crystal  space group  case  method  surface energy per unit area [J/m^2]
Mn5Co6Ge  P-3m1  (11-20) surface  DFT (r2SCAN)  2.3